First-principles data

Crystal, Symmetry, System, Method, Result
AgGa3As2Se2, P-4m2, O on As's site, r2SCAN with HSE06 band edges, E(+/0) - E_VBM 0.71 eV; E_CBM - E(+/0) 0.23 eV
rutile tin dioxide, "P42/mnm, tetragonal", gallium-on-tin substitution (GaSn), r²SCAN, E(0/-) - E_VBM 0.15 eV